First-principles data

Formula & Case & Theory & Remark & avg. bond length (stretching bonds) [Å] \\
\hline
α-cristobalite SiO2(101) with 2.4 OSiMe3 and 2.4 OH per nm² & band of the symmetric C-H stretch of CH3 bonded to Si (5 modes per cell) at the reacting site after the step O-H* + SiMe3(NMe2) → O-SiMe3* + HNMe2, 1.6 nm² cell & GGA-PBEsol & one of several forms of this termination; the product may have lower forms & 1.104 \\